Q: What does PBEsol give for S2SeTeZn4 in Pm (-0.8% biaxial strain parallel to (001))?
A: The electron effective mass is 0.14 m0.

Task: estimate the r2SCAN result for Rb2LaYTe4 in P2/m (remark: doubtful).
Answer: electron effective mass 0.54 m0

Task: estimate the rVV10 result for C4Br4S3 in P-1 (+1.5% biaxial strain in the (010) plane, other dimensions held) (remark: doubtful).
Answer: electron effective mass 1.48 m0

Task: estimate the r2SCAN+D3(BJ) result for C6H6N2O2Te in P-1 (at 2 GPa) (remark: doubtful).
Answer: electron effective mass 2.42 m0

Q: What does SCAN give for Li3NbS2Se2 in Cmm2 (-0.8% biaxial strain in the (100) plane)?
A: The electron effective mass is 1.73 m0.

Task: estimate the r2SCAN result for Zn3SnCd6S2Te8 in P1.
Answer: electron effective mass 0.18 m0

Task: estimate the r2SCAN result for MgCdBe2Se4 in P3m1.
Answer: electron effective mass 0.21 m0

Task: estimate the rVV10 result for C4HN5 in P21/c.
Answer: electron effective mass 2.41 m0

Task: estimate the r2SCAN result for Sr3V2O8 in R-3m (-1.5% biaxial strain in the (0001) plane).
Answer: electron effective mass 2.21 m0

Task: estimate the HLE17 result for CdHfO3 in R-3.
Answer: electron effective mass 0.53 m0

Q: What does LDA give for F4O2Os in P61?
A: The electron effective mass is 3.47 m0.

Q: What does r2SCAN give for Cd2HgZnTe4 in Cm?
A: The electron effective mass is 0.06 m0.

Q: What does PBEsol give for KLaO6Sn2 in I-42m (+2% biaxial strain parallel to (001))?
A: The electron effective mass is 0.32 m0.

Task: estimate the HSE06 result for GeLaN2O2Sc in P3m1.
Answer: electron effective mass 0.62 m0

Task: estimate the r2SCAN+D3(BJ) result for C6H10Br2HgN2S4 in P-1.
Answer: electron effective mass 2.43 m0

Q: What does GLLB-SC give for cubic perovskite BaO3Zr (-2% biaxial strain parallel to (110))?
A: The electron effective mass is 0.56 m0.